Calculated properties

vdW-DF gives Zr3Ti2O5 (C2/m) (remark: doubtful: it includes the strain energy of another functional's geometry) an energy of mixing from TiO and ZrO in the C2/m structure of 14.23 meV/atom.